compound & case & method & remark & mean ICOHP of the intact back bonds to Ir, O before the modification (surface Ir bonded to 1 Cl of the added atoms) [eV] & mean ICOHP of the intact back bonds to Ir, O after the modification (surface Ir bonded to 1 Cl of the added atoms) [eV] \\
\hline
Ir(111), with a quarter layer of O in fcc hollows (2×2), after adsorbing 15.7 Cl per nm² & 1.02 nm² cell & r2SCAN+rVV10 & a rebuilt layer, which a real surface needn't reach; from a provisional projection & -1.49 & -1.59 \\